Computed values

| Compound | Space group | System | Functional | Result |
|---|---|---|---|---|
| Ir4P4Te3S | R3, rhombohedral | -3% biaxial strain parallel to (0001) | MACE-MPA-0 (machine-learned potential) | lowest Γ-point phonon frequency excluding acoustic modes (imaginary reported as negative) 101.8 cm-1 |
| Ni5AuSn6 | R-3 | -2.25% biaxial strain in the (0001) plane | r2SCAN | out-of-plane strain normal to (0001) 2.356 % |